Simulation summary

Compound, Space group, Functional, MnRhCoSi–MnRhIrSi mixing energy (F-43m endmembers as reference) [meV atom⁻¹]
Mn2Rh2CoIrSi2, P-4m2, PET-OMat-S (machine-learned potential), -6.801